Calculations on a 2D sheet of HgGeBrCl5 with DFT (LDA) (remark: doubtful: it includes the strain energy of another functional's geometry) yield an energy of mixing from HgGeCl6 and HgGeBr6 as such sheets of -1.030 meV/atom.
Calculations on a 2D sheet of HgGeBr5Cl with DFT (LDA) (remark: doubtful: it includes the strain energy of another functional's geometry) yield an energy of mixing from HgGeCl6 and HgGeBr6 as such sheets of -1.079 meV/atom.